First-principles data

bare Cu(110), ordered monolayer of the amine C4H11N (R-NH2 → RNH2*, R = butyl), 3.72 molecules per nm², 1 per cell
functional: optB88-vdW on rev-vdW-DF2 geometries
remark: not checked against measurements; a thicker slab binds a little more weakly
monolayer formation energy per molecule from the uncoated substrate and the vapor (negative values favorable): -1.27 eV

clean rhodium (111) surface, ordered monolayer of the carboxylic acid C11H5F17O2 (R-COOH → RCOO* + ½ H2, R = 1H,1H,2H,2H-perfluorodecyl), 2.3 molecules per square nanometre, with 1 in the computational cell
functional: r2SCAN+rVV10 on rev-vdW-DF2 geometries
remark: not checked against measurements
monolayer formation energy per molecule from the uncoated substrate and the vapor (negative values favorable): -1.69 eV
work function of the unfunctionalized surface: 5.24 eV

wurtzite ZnO, clean (10-10) surface, ordered monolayer of the phosphonic acid C11H25O4P (R-PO(OH)2 → RPO3H* + H*, R = 11-hydroxyundecyl, H* on a surface anion), 3.98 molecules per square nanometre, with 2 in the computational cell
functional: r2SCAN+rVV10 on rev-vdW-DF2 geometries
remark: not checked against measurements; a proton has passed between the heads, so the equation gives their average form
monolayer formation energy per molecule from the uncoated substrate and the vapor (negative values favorable): -4.05 eV

bare Al(111), ordered monolayer of the phosphonic acid C6H6F9O3P (R-PO(OH)2 → RPO3H* + ½ H2, R = 1H,1H,2H,2H-perfluorohexyl), 2.9 molecules per nm², 1 per cell
functional: rev-vdW-DF2
remark: not checked against measurements; a thicker slab binds a little more weakly
monolayer formation energy per molecule from the uncoated substrate and the vapor (negative values favorable): -2.81 eV
reaction energy per unit area relative to the uncoated surface and gas-phase molecules (negative = favorable): -8.1 eV/nm²

bare rutile TiO2(110), ordered monolayer of the carboxylic acid C7H5F9O2 (R-COOH → RCOO* + H*, R = 1H,1H,2H,2H-perfluorohexyl, H* on a surface anion), 2.61 molecules per nm², 1 per cell
functional: r2SCAN+rVV10 on rev-vdW-DF2 geometries
remark: not checked against measurements; sensitive to the slab's thickness
monolayer formation energy per molecule from the uncoated substrate and the vapor (negative values favorable): -2.54 eV

pristine (001) facet of monoclinic-phase HfO$_{2}$, ordered monolayer of the thiol C6H5F9S (R-SH → RS* + H*, R = 1H,1H,2H,2H-perfluorohexyl, H* on a surface anion), 2.53 molecules per square nanometre, with 2 in the computational cell
functional: rev-vdW-DF2
remark: not checked against measurements; the surface may rebuild to a lower form
monolayer formation energy per molecule from the uncoated substrate and the vapor (negative values favorable): -2.09 eV
reaction energy per unit area relative to the uncoated surface and gas-phase molecules (negative = favorable): -5.3 eV/nm²

clean ruthenium (10-10) surface, ordered monolayer of the thiol C8H18S (R-SH → RS* + ½ H2, R = octyl), 3.49 molecules per square nanometre, with 2 in the computational cell
functional: r2SCAN+rVV10 on rev-vdW-DF2 geometries
remark: not checked against measurements
monolayer formation energy per molecule from the uncoated substrate and the vapor (negative values favorable): -3.15 eV
work function of the unfunctionalized surface: 4.83 eV

clean silver (111) surface, ordered monolayer of the carboxylic acid C7HF5O2 (R-COOH → RCOO* + ½ H2, R = pentafluorophenyl), 3.97 molecules per square nanometre, with 2 in the computational cell
functional: optB88-vdW on rev-vdW-DF2 geometries
remark: not checked against measurements
monolayer formation energy per molecule from the uncoated substrate and the vapor (negative values favorable): -1.06 eV

bare RuAl(110), ordered monolayer of the thiol C11H24S (R-SH → RS* + ½ H2, R = undecyl), 3.99 molecules per nm², 1 per cell
functional: BEEF-vdW on rev-vdW-DF2 geometries
remark: not checked against measurements; r2SCAN+rVV10's magnetism here may be an artefact
monolayer formation energy per molecule from the uncoated substrate and the vapor (negative values favorable): -2.47 eV
work function of the unfunctionalized surface: 4.91 eV

hydroxylated monoclinic ZrO2(-111), with 4.5 bridging OH per nm², ordered monolayer of the aminosilane C8H21NSi (O-H* + R-SiMe2(NMe2) → O-SiMe2R* + HNMe2, R = butyl), 2.25 molecules per nm², 1 per cell
functional: BEEF-vdW on rev-vdW-DF2 geometries
remark: not checked against measurements; includes a rearrangement of the surface
monolayer formation energy per molecule from the uncoated substrate and the vapor (negative values favorable): -1.03 eV

bare SnO$_{2}$(110) in the rutile structure, ordered monolayer of the thiol C11H25NS (R-SH → RS* + H*, R = 11-aminoundecyl, H* on a surface anion), 2.33 molecules per square nanometre, with 1 in the computational cell
functional: BEEF-vdW on rev-vdW-DF2 geometries
remark: not checked against measurements; sensitive to the slab's thickness
monolayer formation energy per molecule from the uncoated substrate and the vapor (negative values favorable): -2.34 eV

clean iridium (111) surface, ordered monolayer of the thiol C12H23F3S (R-SH → RS* + ½ H2, R = 12,12,12-trifluorododecyl), 3.93 molecules per square nanometre, with 1 in the computational cell
functional: rev-vdW-DF2
remark: not checked against measurements; a thicker slab probably binds a little more strongly
monolayer formation energy per molecule from the uncoated substrate and the vapor (negative values favorable): -2.82 eV
reaction energy per unit area relative to the uncoated surface and gas-phase molecules (negative = favorable): -11.1 eV/nm²

pristine GaN(10-10), ordered monolayer of the phosphonic acid C18H39O3P (R-PO(OH)2 → RPO3H* + H*, R = octadecyl, H* on a surface anion), 4.06 molecules per square nanometre, with 2 in the computational cell
functional: BEEF-vdW on rev-vdW-DF2 geometries
remark: not checked against measurements; protons moved, so the layer isn't quite the equation's product
monolayer formation energy per molecule from the uncoated substrate and the vapor (negative values favorable): -4.94 eV

diamond(111) with each outermost C atom bearing one H, ordered monolayer of the alkene C6H12 (C-H* + R-CH=CH2 → C-CH2CH2R*, R = butyl), 3.65 molecules per square nanometre, with 1 in the computational cell
functional: BEEF-vdW on rev-vdW-DF2 geometries
remark: not checked against measurements
monolayer formation energy per molecule from the uncoated substrate and the vapor (negative values favorable): -0.18 eV

clean palladium (111) surface, ordered monolayer of the phosphonic acid C6H7O3P (R-PO(OH)2 → RPO3H* + ½ H2, R = phenyl), 3.81 molecules per square nanometre, with 2 in the computational cell
functional: BEEF-vdW on rev-vdW-DF2 geometries
remark: not checked against measurements; r2SCAN+rVV10's magnetism here may be an artefact
monolayer formation energy per molecule from the uncoated substrate and the vapor (negative values favorable): -0.84 eV
work function of the unfunctionalized surface: 5.48 eV

pristine (0001) surface of hexagonal La$_{2}$O$_{3}$, ordered monolayer of the alcohol C4H10O (R-OH → RO* + H*, R = butyl, H* on a surface anion), 4.99 molecules per square nanometre, with 2 in the computational cell
functional: optB88-vdW on rev-vdW-DF2 geometries
remark: not checked against measurements; includes a rearrangement of the surface
monolayer formation energy per molecule from the uncoated substrate and the vapor (negative values favorable): -1.59 eV

pristine NiAl(110), ordered monolayer of the phosphonic acid C11H25O4P (R-PO(OH)2 → RPO3H* + ½ H2, R = 11-hydroxyundecyl), 4.33 molecules per square nanometre, with 1 in the computational cell
functional: BEEF-vdW on rev-vdW-DF2 geometries
remark: not checked against measurements
monolayer formation energy per molecule from the uncoated substrate and the vapor (negative values favorable): -2.91 eV
work function of the unfunctionalized surface: 4.93 eV

bare tetragonal SrTiO3(001), TiO2-ended, ordered monolayer of the carboxylic acid C5H10O2 (R-COOH → RCOO* + H*, R = butyl, H* on a surface anion), 4.95 molecules per square nanometre, with 3 in the computational cell
functional: rev-vdW-DF2
remark: not checked against measurements
monolayer formation energy per molecule from the uncoated substrate and the vapor (negative values favorable): -1.98 eV
reaction energy per unit area relative to the uncoated surface and gas-phase molecules (negative = favorable): -9.8 eV/nm²

bare rutile GeO2(110), ordered monolayer of the carboxylic acid C19H38O2 (R-COOH → RCOO* + H*, R = octadecyl, H* on a surface anion), 4.2 molecules per nm², 3 per cell
functional: rev-vdW-DF2
remark: not checked against measurements; sensitive to the slab's thickness
monolayer formation energy per molecule from the uncoated substrate and the vapor (negative values favorable): -3.15 eV
reaction energy per unit area relative to the uncoated surface and gas-phase molecules (negative = favorable): -13.3 eV/nm²

bare Au(111), ordered monolayer of the phosphonic acid C12H11O3P (R-PO(OH)2 → RPO3H* + ½ H2, R = biphenyl-4-yl), 3.43 molecules per nm², 1 per cell
functional: rev-vdW-DF2
remark: not checked against measurements; without the herringbone reconstruction
monolayer formation energy per molecule from the uncoated substrate and the vapor (negative values favorable): -0.95 eV
reaction energy per unit area relative to the uncoated surface and gas-phase molecules (negative = favorable): -3.3 eV/nm²
work function of the unfunctionalized surface: 5.46 eV

uncoated θ-TaN(0001) whose outermost layer is Ta, ordered monolayer of the carboxylic acid C7H6O2 (R-COOH → RCOO* + ½ H2, R = phenyl), 3.36 molecules per square nanometre, with 1 in the computational cell
functional: BEEF-vdW on rev-vdW-DF2 geometries
remark: not checked against measurements; the uncoated surface has a lower, rebuilt form; a carboxylate has bent over, and binds through its carbon too
monolayer formation energy per molecule from the uncoated substrate and the vapor (negative values favorable): -2.97 eV